With r2SCAN+rVV10, we obtain for a vacuum-separated HfO₂ (100) slab containing 6 cation planes and constructed from the non-centrosymmetric orthorhombic structure (space group Pca2_1) (spontaneous polarization along c, 1×2 cell, bare surfaces, co-doped with 1 Nb (on Hf) and 1 N (on O) per 51 Å², dopants in the outermost cation plane) (remark: not checked against measurements; the doped film is only metastable) an average ECN of Nb of 4.0, a mean Nb–ligand bond length of 1.905 Å, an average q_Bader(Nb) of 2.63 e, a mean N–cation coordination number of 4, a mean N–ligand bond length of 2.170 Å and an average q_Bader(N) of -1.58 e.